thermal ALD of Ru on Ru(10-11) using Ru(acac)3 and O2, doses: 10 Pa for 2 s then 100 Pa for 10 s, with 5 s purges, acac: acetylacetonate
functional: a mean-field microkinetic model on rev-vdW-DF2 (worse than guessing on published processes)
remark: this model missed its lab check; the precursor already loosens a ligand as it lands; the model has no sink for the precursor's carbon, so any that stays limits growth; no sign that the precursor is stable; saturation is unsure, as dense layers rebuild the surface; rests on which adsorbates are assumed to crowd each other; the precursor may go on decomposing, so the real window may end far lower; the film may be impure
highest temperature of the ALD window (scanned from 50 to 400 °C): 400 °C